Computed values

At the RPBE on rescaled rev-vdW-DF2 geometries level, Cu_Pt in Pt(111) (site depth 2.3 Å) (remark: the same calculation in rev-vdW-DF2 missed its lab check on pure metals) shows a substitution energy (Cu taken from solid Cu, Pt returned to solid Pt) of -0.60 eV and a segregation energy (from the like site 4.6 Å deep, negative if this site is favored) of -0.07 eV.
According to r2SCAN+rVV10 + harmonic transition-state theory on rescaled r2SCAN geometries and vibrations, diffusion of interstitial hydrogen in zirconium carbide (No. 225) (in H2 at 1 bar, quantum tunnelling not included, treated as a dilute solid solution with no compound phases) (remark: not checked against measurements) has a log10 of the permeability in atoms/(m s) (100 °C) of 1.8, a log10 of the permeability in atoms/(m s) (400 °C) of 9.4 and a log10 of the permeability in atoms/(m s) (800 °C) of 12.9.
According to LAK, substitutional Al on the W site in the W(110)/amorphous Al2O3/W(110) stack with 6.2 extra O atoms per nm² (electrode termination layer at interface 1, bonded to 2 O and 6 W atoms, sheet density 8.8×10¹³/cm²) (remark: one site in one model; includes a wider rearrangement of the stack; another form of the defect shifts it differently; only its sign was checked against measurements) has a shift of the electron barrier (positive if the effective work function rises) of 0.68 eV.
At the ωB97M-V//ωB97X-D3(BJ) level, dissociative ionization of gas-phase SiHF3 by electron impact to give SiHF2⁺ + F + 2e⁻ (remark: not checked against measurements) shows a thermochemical threshold energy at 0 K of 15.27 eV.
At the HSE06 level, N_O in bixbyite indium oxide (No. 206) (charge 0, spin 1/2, about C1 symmetry, nucleus: O with 4 In at 2.11 to 2.27 Å, 2.88 Å from the atom with the most spin) shows a principal ¹⁷O hyperfine value (smallest in size) of -1.64 MHz, a principal ¹⁷O hyperfine value (middle in size) of -2.34 MHz, a principal ¹⁷O hyperfine value (largest in size) of -25.4 MHz and a core-polarization part of the isotropic ¹⁷O hyperfine coupling of 6.25 MHz.
At the r2SCAN level, an O atom (bonded to 1 In and 2 Ga; 3.05 Å from the defect) at an O vacancy (charge +2; the missing O was bonded to 1 In, 1 Ga and 2 Zn; nearest metals Ga at 2.0 Å, Zn at 2.1 Å, Zn at 2.2 Å, In at 2.4 Å and Ga at 3.5 Å) in amorphous form of InGaZnO4 (remark: such values missed their lab check; a learned potential made the glass) shows a quadrupole coupling C_Q of ¹⁷O of 4.85 MHz and a field-gradient asymmetry η of 0.62.
At the r2SCAN+rVV10 level, Si substituting for Co at the coincidence interface of B20 CoSi(001) with two sheets of graphene (Γ_antisite = 1/(0.77 nm²), surface cells 4:15, twist θ = 15°, graphene strain ε = 0.8% and -3%) (remark: the same calculation in r2SCAN missed its lab check; an idealized interface, with no sites tried inside the graphene; may not be fully relaxed; the host has moments that may be an artifact; the interface was relaxed in a higher electronic state) shows a Rice-Wang change in the work of separation per antisite atom (negative if embrittling) (antisite atom on the CoSi fracture surface) of -0.13 eV and a change in the work of separation per area (antisite atom on the CoSi fracture surface) of -0.03 J/m².
According to r2SCAN+rVV10, wurtzite AlN with Nd on 4.17% of the cation sites (stress-free, one quasi-random Al46Nd2N48 cell) has a mean Born effective charge of Al (perpendicular to c) of 2.55 e, a mean Born effective charge of Al (along c) of 2.70 e, a mean Born effective charge of Nd (perpendicular to c) of 3.44 e, a mean Born effective charge of Nd (along c) of 3.51 e, a mean Born effective charge of N (perpendicular to c) of -2.59 e and a mean Born effective charge of N (along c) of -2.73 e.
At the optB88-vdW//r2SCAN+rVV10 level, the reaction AsH3 → AsH2* + H* (opening one of the surface's Si-Ge bonds) on (2×1)-reconstructed Si0.5Ge0.5(100) with each dimer atom capped by one H (lateral cell area: 1.22 nm²) (remark: r2SCAN+rVV10 missed its lab check on barriers; one random arrangement of the alloy) shows an activation barrier (from the adsorbed state) of 1.72 eV and a transition-state energy (relative to the separated reactants) of 1.45 eV.
According to PW6B95-D3(BJ)//ωB97X-D3(BJ), the gas-phase reaction HfCp2Cl2 + SiH(OSiH3)3 → Hf(Si(OSiH3)3)CpCl2 + CpH (second reactant: a molecular model of a hydride; surface modeled: silica) (remark: not checked against measurements) has an activation enthalpy at 298 K (from separated reactants, singlet path) of 216.4 kJ/mol.
At the HSE06 on r2SCAN geometries level, an O atom (bonded to 4 In; 2.79 Å from the defect) at an O vacancy holding one H (charge -1; as H on metal; the missing O was bonded to 2 In and 1 Ga; nearest metals Ga at 2.0 Å, In at 2.7 Å, In at 3.0 Å, In at 3.1 Å and In at 3.4 Å) in non-crystalline In–Ga–Zn oxide with [In]:[Ga]:[Zn] = 10:1:1 (remark: such values missed their lab check; a learned potential made the glass; it may ionize in a larger cell; metals trap two of the electrons, and in HSE06 such forms are almost never as stable as charge +1; includes a lasting rearrangement of the glass) shows a quadrupole coupling C_Q of ¹⁷O of -3.05 MHz.
At the r2SCAN + a Boltzmann size-effect model level, Au2Be (I4/mmm) (averaged over orientations, single crystal with fully diffuse surfaces) (remark: not checked against measurements; its bulk resistivity comes from a calculation that missed its lab check) shows a square-wire resistivity at 295 K (5 nm wide) of 25.1 μΩ cm, a square-wire resistivity at 295 K (10 nm wide) of 16.5 μΩ cm, a square-wire resistivity at 295 K (20 nm wide) of 12.2 μΩ cm and a square-wire resistivity at 295 K (50 nm wide) of 9.68 μΩ cm.
According to r2SCAN + dilute-defect thermodynamics with r2SCAN vibrations, Si_i in dihafnium silicide (No. 140) (lowest-energy non-dumbbell interstitial found, in an open site) (remark: not checked against measurements) has a log10 of the equilibrium concentration per lattice site at 400 °C (stoichiometric crystal) of -33.0, a log10 of the equilibrium concentration per lattice site at 400 °C (0.2 at.% excess Hf) of -49.0 and a log10 of the equilibrium concentration per lattice site at 400 °C (0.2 at.% excess Si) of -21.8.
According to ωB97M-V/SMD//B3LYP-D4, Mo-O bond breaking by HF(aq) in MoO3 modeled as a MoO2(OH)-OMoO2OH cluster (3 additional explicit waters, etchant concentration 1 mol/L, via initial coordination of the entering group to the metal) (remark: this method missed its lab check; the metal has fewer neighbors than in many solids, so may react far more easily than its film; the metal may hold too few waters; ωB97M-V's barriers on metals are below measured ones; forms with a further bridge, which can be much lower, were left out) has a gas-phase electronic part of the Gibbs energy barrier at 25 °C of 74.3 kJ/mol, a continuum solvation part of the Gibbs energy barrier at 25 °C of -0.6 kJ/mol, a zero-point part of the Gibbs energy barrier at 25 °C of -7.8 kJ/mol, a thermal enthalpy part of the Gibbs energy barrier at 25 °C of -3.8 kJ/mol and an entropic (-TΔS) part of the Gibbs energy barrier at 25 °C of 4.9 kJ/mol.
At the TASK on r2SCAN geometries level, the extrinsic (extra-plane) stacking fault on (111) in zinc selenide (No. 216) (image separation of 52 Å) (remark: not checked against measurements; a shift away from the gap comes only from the repetition) shows a computed band gap narrowing of -0.006 eV, a valence band edge relative to the perfect crystal's of 0.005 eV and a conduction band edge relative to the perfect crystal's of 0.010 eV.
According to r2SCAN+rVV10//rev-vdW-DF2, atomic H adsorbed on Ru/Si-terminated CsCl-type RuSi(110) (remark: the same calculation in rev-vdW-DF2 missed its lab check) has a formation energy (against H2(g)) of -0.28 eV.